* Sb3As4P (R3m): SCAN (remark: doubtful: it includes the strain energy of another functional's geometry) energy of mixing from AsP and SbAs in the R3m structure 25.80 meV/atom